When ZrSnSi2O8 (I-4m2) is calculated with PBE, the lattice parameter along the a axis is 6.640 Å, the lattice parameter c is 6.064 Å, the theoretical density is 4.895 g/cm3, the average nearest-neighbour interatomic distance is 1.727 Å and the mean interatomic distance between zirconium and its 8 nearest neighbouring atoms is 2.207 Å. When Ga substituting for Ge in Ge3Si3N8 (P-6) (1 in 6) is calculated with RPBE (remark: doubtful: the moment doesn't fit the electron count, so bands are partly filled on this k-mesh), the M_tot per cell is 0.752 Bohr magnetons and the largest local spin magnetic moment μ_spin is 0.114 Bohr magnetons. We ran LDA (VWN) on a sheet of ZrSnSe4 (P2/m) (2 layers) and found that its density of states N(E) averaged over approximately EF ± 0.2 eV is 0.241 states/eV per atom. We ran LDA on a tin-on-silicon substitution (Sn(Si)) in CrSi₂ (P6₄22) (1 in every 18 substituted) and found that its calculated widest gap in the density of states around EF is 0.208 eV and its calculated ε(lowest unoccupied) − ε(highest occupied) is 0.208 eV. In experiments on undoped CrSi2 (C40, P6222), the band gap is 0.35 eV (single crystal). We ran PBE0@PBE on a neutral oxygen interstitial (Oᵢ) in ZnO (Imm2) (biaxially strained by -4.5% in the (110) plane, cell of 32 atoms) and found that its calculated widest gap in the density of states around EF is 3.345 eV and its calculated ε(lowest unoccupied) − ε(highest occupied) is 3.345 eV. Measurements on undoped ZnO (wurtzite, P63mc) find a band gap of 3.2 eV. When a gallium-on-silicon substitution (Ga(Si)) (site 1 of 4) in GeSi₄ (R3̄m) (12.5% Ga-doped) is calculated with PBE, the calculated ε(lowest unoccupied) − ε(highest occupied) is 0.000 eV. We ran LDA on the (110) surface of cubic HgTe (F4̄3m) (9.4 Å thick) and found that its electron affinity (EA) is 4.08 eV. When HgTe (F-43m) is measured, the electron affinity is 5.5 eV. We ran r²SCAN on HfNi₄AsP (Cmmm) and found that its density of states N(E) averaged over approximately EF ± 0.4 eV is 0.657 states/eV per atom and its ΔH_mix relative to HfNi₄As₂ (P42/mnm) and HfNi₄P₂ (P42/mnm) is 3.591 meV per atom. When GeSiN₂O (Cm) is calculated with MACE-MPA-0 (machine-learned potential), the volume per atom is 13.1 Å^3/atom. When Sc₂GaAlS₆ (R3) is calculated with MACE-MPA-0 (machine-learned potential), the formation energy from the elements is -1.28 eV atom⁻¹. When a 2D sheet of GeS is calculated with LDA, the calculated band gap Eg is 1.18 eV. We ran LDA on the (112̄0) surface of Si₂CGe (R3m) (6.8 Å thick) and found that its E_vac − EF is 4.60 eV. When a neutral nitrogen vacancy defect (Vac(N)) in Ti₂NO (R3̄m) (calculated in a cell of 28 atoms) is calculated with PBEsol, the average outward displacement of the defect's nearest neighbors is 0.005 Å and the largest displacement of a host atom is 0.053 Å. When the (110) surface of CoCuAl₂ (P4/mmm) (8.2 Å thick) is calculated with LDA, the net spin moment is 0.00 μB/atom. We ran PBE+D3(BJ) on a phosphorus-on-tellurium substitution (P(Te)) in Sn₂S₃Te (P3m1) (1 in every 4 substituted) and found that its lattice parameter along the a axis is 3.707 Å, its lattice parameter c is 12.11 Å, its average distance from the dopant site to its 3 nearest neighbors is 2.568 Å and its relative change in mean atomic volume is -1.386 %. When Fe₂Co (Fmmm) is calculated with MEAM (force field), the volume per atom is 11.5 Å^3/atom.